Ti2MoAl3, (100) film, about 8 Å thick (on the ordered crystal's own axes), with Si for the outermost Al | r2SCAN | work function 3.7 eV
CuLaRhY(110) in F-43m, cubic, slab thickness = 9.9 Å | r2SCAN | work function 2.7 eV